Calculated properties

FeCu₂Al₄ (I4/mmm) was studied in r2SCAN, where its cell volume per atom equals 13.9 Å³/atom.